With r²SCAN+rVV10, we obtain for CoPd3Ni4 (space group C2/m) a DOS near EF (about ±0.4 eV) of 1.028 states/eV per atom, a DOS spin polarization near EF of -71.71 % and a maximum local spin moment of 2.194 μ_B.
Calculations on a substitutional sodium impurity at the titanium site (Na(Ti)) in gamma-TiAl (site fraction 1/16) with optB88-vdW yield a DOS near EF (about ±0.4 eV) of 0.876 states/eV per atom.
Calculations on Ti4Cu5Ag (space group Cmmm) with DFT (PBEsol) yield a DOS near EF (about ±0.4 eV) of 0.889 states/eV per atom, a DOS spin polarization near EF of 1.16 % and a maximum local spin moment of 0.310 μ_B.
Calculations on Bi substituting for Te in Cu2CdGeSe2Te2 (space group Fmm2) (1 in 8) with DFT (PBEsol) yield a DOS near EF (about ±0.4 eV) of 0.209 states/eV per atom.